DFT results

Q: What does RPBE//rev-vdW-DF2 give for an Al/Cu-terminated θ-CuAl2(101) slab with adsorbed CO (lateral cell area: 1.41 nm²) (remark: not checked against measurements)?
A: The mean adsorption energy (per adsorbate, negative for favorable adsorption) at a surface density of 0.7 nm⁻² is -0.06 eV and the mean adsorption energy (per adsorbate, negative for favorable adsorption) at a surface density of 4.3 nm⁻² is -0.29 eV.

Q: What does optB88-vdW//rev-vdW-DF2 give for an adsorbate layer of CH3 on NiAl(100) with Al termination (lateral cell area: 1.0 nm²) (remark: not checked against measurements; a forced packing, past saturation)?
A: The mean adsorption energy (per adsorbate, negative for favorable adsorption) at a surface density of 12.1 nm⁻² is -1.84 eV.

Q: What does optB88-vdW//rev-vdW-DF2 give for an adlayer of CO on Ir(100) (1.19 nm² cell) (remark: the surface itself rearranges; a forced packing, past saturation)?
A: The mean adsorption energy (per adsorbate, negative for favorable adsorption) at a surface density of 18.5 nm⁻² is -0.63 eV.

Task: estimate the RPBE//rev-vdW-DF2 result for AlCl-covered Rh(100) (lateral cell area: 1.16 nm²) (remark: not checked against measurements; the surface itself rearranges).
Answer: mean adsorption energy (per adsorbate, negative for favorable adsorption) at a surface density of 12.9 nm⁻² -2.25 eV